interstitial F in amorphous InGaZnO4 of low density (5.24 g/cm³), at a site where it rests at charge -1 as a fluoride ion, with F bonded to Zn at 2.01 Å, In at 2.16 Å, Fermi level at the conduction band minimum, against ½F2 by HISS (remark: a learned potential made the glass; not checked against measurements; one site in one model) => charged-state formation energy (q = -1) -4.38 eV